DFT results

Compound & Space group & System & Method & E$_f$(q = -2, E$_F$ = E$_{VBM}$) [eV] & E$_f$(q = -3, E$_F$ = E$_{VBM}$) [eV] \\
\hline
PbSb2O6-type calcium metaantimonate & P$\bar{3}$1m, #162 & Ca$_{Sb}$ center, in the growth regime where the defect forms most readily & r2SCAN with HSE06 band edges & 11.74 & 15.06 \\